Computed values

- amorphous InGaZnO4, O atom (bonded to 1 In, 1 Ga and 1 Zn; 3.99 Å from the defect) at interstitial H (charge +1; as a hydroxyl; nearest metals In at 2.6 Å, Ga at 2.7 Å, Zn at 2.7 Å, Zn at 2.8 Å and Ga at 3.0 Å): r2SCAN (remark: not checked against measurements; a learned potential made the glass; without the cell's charged background, about 0.2 eV higher per unit of positive charge; with the core hole its sign may differ) initial-state O 1s binding-energy shift (relative to its element's mean in the defect-free film) -0.12 eV, initial-state O 1s binding-energy shift (relative to the same atom without the defect) 0.16 eV
- bare ruthenium(0001), reaction SiH2(NEt2)2 → SiH(NEt2)2* + H* (SiH2(NEt2)2 = bis(diethylamino)silane) at a full inhibitor layer of aniline (bound by aniline → C6H6N* + ½ H2; 1.9 per nm²), 1.57 nm² surface unit cell, gas-phase pressure of 10 Pa: transition-state theory on r2SCAN+rVV10 (remark: not checked against measurements; assumes that the H is carried off; with estimated vibrations) log10 of the net rate per site in s⁻¹, ignoring competing reactions (150 °C) 4.3, log10 of the net rate per site in s⁻¹, ignoring competing reactions (250 °C) 4.2, log10 of the net rate per site in s⁻¹, ignoring competing reactions (350 °C) 4.2
- F adatom on Mo(110): detailed balance with unit sticking on rev-vdW-DF2 (remark: this method missed its lab check on binding energies) log10 of the desorption rate constant in s⁻¹ (200 °C) -40.1, log10 of the desorption rate constant in s⁻¹ (300 °C) -30.6, log10 of the desorption rate constant in s⁻¹ (400 °C) -23.9
- α-cristobalite SiO2(101) with 4.9 single silanols per nm², reaction O-WCl4* + GeH4 → O-WHCl3* + GeH3Cl (ligand swap with a co-reactant; following O-H* + WCl5 → O-WCl4* + HCl; the grafted W is bonded to one O and one OH of the surface), 1.63 nm² cell: transition-state theory on rev-vdW-DF2//r2SCAN+rVV10 (remark: not checked against measurements) log10 of the rate constant of crossing the barrier in s⁻¹ (from the adsorbed state, 300 °C) 4.2, log10 of the rate constant of crossing the barrier in s⁻¹ (from the adsorbed state, 400 °C) 5.4
- gas-phase reaction Ir(acac)3 → Ir(acac)2(CH3) + CH3C(O)CHCO, acac: acetylacetonate: r2SCAN+rVV10//PBE0-D3(BJ) (remark: the same calculation in ωB97M-V missed its lab check on main-group barriers; a bond opens before this saddle, over an unknown barrier) activation enthalpy at 298 K (one step) 350.3 kJ/mol
- a free-standing (010) film of 6 cation layers cut from monoclinic (P21/c) ZrO2, with 1 × (3 O replaced by 2 N) on each face per 27 Å² cell: HSE06 on r2SCAN+rVV10 geometries (remark: not checked against measurements; the k-mesh can miss a band edge) electron affinity (from the bulk band edge, mean of both faces) 3.62 eV
- AlH3Cl adsorbate on Cu(111): rev-vdW-DF2 (remark: this method missed its lab check; some starts fell apart, so it may be short-lived) formation energy (against Al(s), HCl(g) and H2(g)) -1.93 eV
- OH-covered monoclinic HfO2(-111) (2.3 terminal OH nm⁻², 2.3 bridging OH nm⁻²), band of the bend of OH bonded to two Hf (the 2nd highest in wavenumber of 4 such; one mode per cell) at the reacting site after the step O-H* + WF6 → O-WF5* + HF, simulation cell of 1.3 nm²: rev-vdW-DF2 (remark: not checked against measurements; the product may have lower forms) infrared intensity (per cell, field normal to the surface) 1.8 km/mol
- AlCl3 on clean Ni(111), coverage 1.20 per nm², reacted: split into AlCl2 (on Ni) and Cl (on Ni), 1 Al-Cl bond opened: r2SCAN+rVV10 (remark: this method missed its lab check; counts from the monomer, though the vapour can be largely dimers; other products may be lower) reactive adsorption energy from the gas (negative if exothermic) -2.41 eV
- pyrrole adsorbed on Si(100)-(2×1), with one H on each dimer atom, adsorbed without dissociation, 0.85/nm²: ωB97M-V//r2SCAN+rVV10 (remark: not checked against measurements) adsorption energy (negative if bound) -0.34 eV
- gas-phase reaction NbCl5(py) → NbCl5 + pyridine, py: pyridine: ωB97M(2)//PBE0-D3(BJ) (remark: not checked against measurements) bond dissociation enthalpy at 298 K 117.7 kJ/mol
- the aqueous cleavage of the Si-N bond of Si(CH2SiH3)(OH)2-NHSiH3 (a cluster model of SiCN) by H3PO4, 3 further explicit waters, etchant at 1 mol/L, associative path: ωB97M-V/C-PCM//B3LYP-D4 (remark: this method missed its lab check; the change with temperature is unreliable; ωB97M-V's Si-N barriers are far below those from measured etch rates) log10 of the Eyring rate per bond in s⁻¹ (80 °C, 1 mol/L of etchant) 4.7, log10 of the Eyring rate per bond in s⁻¹ (160 °C, 1 mol/L of etchant) 4.1
- MeSO3H adsorbed on Co(0001), with a full layer of H in fcc hollows, adsorbed without dissociation, 1.19/nm²: vdW-DF2 (remark: not checked against measurements) adsorption energy (negative if bound) -0.34 eV
- gas-phase reaction BMe3(PH3) → BMe3 + PH3: CCSD(T)//PBE0-D3(BJ) bond dissociation enthalpy at 298 K 9.6 kJ/mol
- Ge [Fd-3m], in hydrostatic tension: RPBE hydrostatic tensile stress (at 12% mean linear strain) 8.10 GPa, hydrostatic tensile stress (at 14% mean linear strain) 8.25 GPa, hydrostatic tensile stress (at 16% mean linear strain) 8.27 GPa, hydrostatic tensile stress (at 18% mean linear strain) 8.18 GPa, hydrostatic tensile stress (at 20% mean linear strain) 8.04 GPa
- o-Hf0.5Zr0.5O2(100) on a-SiO2, Hf atom (bonded to 6 O at 2.05 to 2.10 Å; 2.2 Å from the defect's centre; 4.1 Å into the orthorhombic Hf0.5Zr0.5O2 from the interface) at an O vacancy (charge +2; 5.7 Å into the orthorhombic Hf0.5Zr0.5O2 from the interface) in a stack: PBEsol ΔSCF on HSE06 geometries (remark: atoms' shifts narrowly missed their lab check; one small model of the interface; the alloy is an ordered stand-in; atoms move off their sites; the defect has rebonded away from its first site; the frozen core made Hf's shifts 21% too large in test molecules) core-level Hf 4f binding-energy shift (relative to the mean line inside the orthorhombic Hf0.5Zr0.5O2 without the defect) 0.21 eV, initial-state part of the Hf 4f shift (relative to the mean line inside the orthorhombic Hf0.5Zr0.5O2 without the defect) 0.20 eV, final-state (screening) part of the Hf 4f shift (relative to the mean line inside the orthorhombic Hf0.5Zr0.5O2 without the defect) 0.01 eV